DLPNO-CCSD(T)/CBS//B3LYP-D4 plus ωB97M-V/SMD solvation gives the hydrolysis of the Si–O bond of Si(CH3)2F-OSiH3 (a low-k organosilicate cluster model) in aqueous solution (neat H₂O, associative path, 3 added explicit H₂O) (remark: this method missed its lab check) a Gibbs free energy of the first intermediate (adduct) relative to the separated reactants at 25 °C of 100.3 kJ/mol and a ΔG(separated reactants → adduct Int2) at 25 °C of 105.1 kJ/mol. RPBE//rev-vdW-DF2 gives the surface reaction CHCHCC(O)CH2CH2CC* + O* ⟶ CCHCC(O)CH2CH2CC* + OH* on the Ir(100) slab (remark: not checked against measurements) a reaction energy with each species adsorbed separately of 0.20 eV. RPBE-D3//r²SCAN+rVV10 gives SiMe3Cl adsorbed on bare anatase TiO2(001) (coverage 0.78 per nm², intact) (remark: not checked against measurements; the real surface's reconstruction is left out; the surface is metastable, as it has a lower form; at best metastable, as a reacted form is lower in r2SCAN+rVV10) an E_ads (negative for stable adsorption) of -0.65 eV. RPBE predicts that O grain-boundary diffusion in bcc Nb, Σ9 (114)/[1-10] symmetric tilt boundary (remark: the same calculation in r2SCAN missed its lab check) has an activation enthalpy of diffusion in the [1-10] direction, including any defect formation enthalpy of 0.91 eV, an activation enthalpy of diffusion in the [22-1] direction, including any defect formation enthalpy of 1.03 eV, an activation energy difference relative to bulk diffusion, along the easiest direction of -0.02 eV and an activation energy of the triple product sδD_gb minus that of bulk diffusion (easiest direction) of 0.02 eV.